{"compound": "β-GaSe", "space_group": "P63/mmc", "system": "Cr substituting for Ga, 1 in 16", "method": "HSE06+D3(BJ)", "remark": "doubtful: it includes the strain energy of another functional's geometry", "substitution energy [eV]": 1.6}
{"compound": "Bi3Sb3Se2Te7", "space_group": "P3m1, trigonal", "system": "point defect S_Te (site 7 of 7), 1 in 21", "method": "r2SCAN+D3(BJ)", "substitution energy [eV]": -0.2}
{"compound": "barium lanthanum copper oxide Ba2LaCu3O7", "space_group": "P4mm, tetragonal", "system": "point defect Br_O (site 3 of 4), 1 in 28", "method": "optB88-vdW", "remark": "doubtful: it includes the strain energy of another functional's geometry", "substitution energy [eV]": 3.0}
{"compound": "L12 TiAl3", "space_group": "Pm-3m", "system": "Na substituting for Ti, 1 in 8", "method": "HSE06 hybrid DFT", "substitution energy [eV]": 1.9}
{"compound": "NbW3S3Se5", "space_group": "Pm, monoclinic", "system": "point defect P_S (site 2 of 3), 1 in 6", "method": "r2SCAN+SOC", "remark": "doubtful: it includes the strain energy of another functional's geometry", "substitution energy [eV]": 1.7}
{"compound": "SbTe", "space_group": "P-3m1, trigonal", "system": "point defect Fe_Sb (site 2 of 3), 1 in 24", "method": "rVV10", "remark": "doubtful", "substitution energy [eV]": 1.2}
{"compound": "Cu3AsS4", "space_group": "P-43m, cubic", "system": "point defect Ti_Cu, 1 in 12", "method": "DFT-LDA", "remark": "doubtful: it includes the strain energy of another functional's geometry", "substitution energy [eV]": -2.1}
{"compound": "orthorhombic SrCuO2", "system": "point defect Re_Cu, 1 in 8", "method": "DFT (PBEsol)", "substitution energy [eV]": 0.8}
{"compound": "Nb5Si3", "space_group": "P63/mcm", "system": "Mn substituting for Nb (8-fold site), 1 in 20", "method": "MS-PBEl", "remark": "doubtful: it includes the strain energy of another functional's geometry", "substitution energy [eV]": 0.6}
{"compound": "intermetallic CaLa2Ni4Ga2", "space_group": "C2/m, monoclinic", "system": "point defect Cu_Ni (4-fold site), 1 in 12", "method": "SOGGA", "remark": "doubtful: it includes the strain energy of another functional's geometry", "substitution energy [eV]": 0.3}
{"compound": "stannite Cu2CdGeS4", "system": "point defect Si_Ge, 1 in 4", "method": "r2SCAN meta-GGA", "substitution energy [eV]": -0.9}
{"compound": "WTi2O6", "space_group": "C222", "system": "Nb substituting for W, 1 in 4", "method": "r2SCAN+D3(BJ)-ATM", "remark": "doubtful: it includes the strain energy of another functional's geometry", "substitution energy [eV]": -2.9}
{"compound": "ZrPtGe", "space_group": "P63mc", "system": "Sn substituting for Ge, 1 in 12", "method": "SCAN+rVV10", "remark": "doubtful: it includes the strain energy of another functional's geometry", "substitution energy [eV]": 0.5}
{"compound": "calcium magnesium copper silicide Ca2MgCu4Si3", "space_group": "C222, orthorhombic", "system": "point defect Y_Ca, 1 in 6", "method": "r2SCAN meta-GGA", "substitution energy [eV]": -0.9}
{"compound": "Mo", "space_group": "Im-3m", "system": "Sc substituting for Mo, 1 in 32", "method": "r2SCAN meta-GGA", "remark": "doubtful", "substitution energy [eV]": -0.2}
{"compound": "magnesium copper oxide MgCu2O3", "space_group": "Pmmn, orthorhombic", "system": "point defect Sb_Mg, 1 in 8", "method": "PET-MAD-S 1.6 (machine-learned potential)", "substitution energy [eV]": 4.1}
{"compound": "Mg8SiSn3", "space_group": "Pm-3m", "system": "Bi substituting for Sn, 1 in 6", "method": "DFT-LDA", "remark": "doubtful: it includes the strain energy of another functional's geometry", "substitution energy [eV]": 0.1}
{"compound": "intermetallic ScNb2Al", "space_group": "P4/mmm, tetragonal", "system": "point defect Zr_Sc, 1 in 8", "method": "DFT (PBEsol)", "substitution energy [eV]": -0.1}
{"compound": "ordered Ga0.25Al0.75As", "space_group": "I-42m, tetragonal", "system": "point defect Cd_Al (site 1 of 2), 1 in 12", "method": "BEEF-vdW", "substitution energy [eV]": 1.5}
{"compound": "alpha-NiMoO4", "space_group": "C2/m", "system": "W substituting for Mo (site 1 of 2), 1 in 4", "method": "optB88-vdW", "remark": "doubtful: it includes the strain energy of another functional's geometry", "substitution energy [eV]": -0.8}
{"compound": "intermetallic Ti4Pd", "space_group": "I4/mmm, tetragonal", "system": "point defect Ta_Ti (next to 1 Pd and 13 Ti), 1 in 20", "method": "r2SCAN+SOC", "remark": "doubtful: it includes the strain energy of another functional's geometry", "substitution energy [eV]": -0.1}
{"compound": "ordered TaW0.5Mo0.5", "space_group": "F-43m, cubic", "system": "point defect Ag_Mo, 1 in 8", "method": "WC", "remark": "doubtful: it includes the strain energy of another functional's geometry", "substitution energy [eV]": 2.1}
{"compound": "Hf3S4Te2", "space_group": "P3m1, trigonal", "system": "point defect Nb_Hf (site 2 of 3), 1 in 12", "method": "DFT-LDA", "remark": "doubtful: it includes the strain energy of another functional's geometry", "substitution energy [eV]": 2.2}
{"compound": "magnesium zinc tungsten oxide MgZn2WO6", "space_group": "R3, rhombohedral", "system": "point defect In_Zn (3-fold site), 1 in 8", "method": "r2SCAN meta-GGA", "substitution energy [eV]": 1.0}